{"formula": "Ta2O5", "sg": "Pmmn", "case": "(010) surface, 19.7 Å film", "xc": "GGA-PBEsol", "valence band maximum below the vacuum level [eV]": 5.67}